SiC (P63mc), interstitial Na at the single Shockley stacking fault (4,2) on (0001), 6H polytype, Zhdanov numbers counted towards the Si face, charge +1 by r²SCAN → Q$_B$(Na) at the energetically lowest site near mid-fault 0.75 e, nearest-neighbor distance of Na on the lowest site near the fault's middle 2.087 Å
niobium disilicide (NbSi$_2$) (No. 180), sodium incorporated on the silicon sublattice by r²SCAN → q$_{Bader}$(Na) 0.72 e, local magnetic moment on Na 0 Bohr magnetons, relaxation volume 8.2 Å³, d$_{min}$(Na-Si) 2.65 Å, d$_{min}$(Na-Nb) 2.73 Å